Computed values

When the Ru1 Ta2 (110) surface in P4/mmm, tetragonal (4.5 Å film) is calculated with PBEsol (remark: doubtful), the density of states within about 0.2 eV of the Fermi energy is 1.038 states/eV per atom. When neutral Nb_{V} in Hf1 N4 Nb2 V1 in P3m1, trigonal (32-atom cell) is calculated with LDA, the density of states within about 0.4 eV of the Fermi energy is 0.301 states/eV per atom. When O_{N} in N1 Sn1 Y2 in P6₃/mmc, hexagonal (1 in 8) is calculated with r²SCAN+D3(BJ)-ATM, the density of states within about 0.4 eV of the Fermi energy is 0.339 states/eV per atom. We ran r²SCAN+D3(BJ) on C3 Nb2 Ti1 in C2/m, monoclinic and found that its volume per atom is 11 Å³ per atom.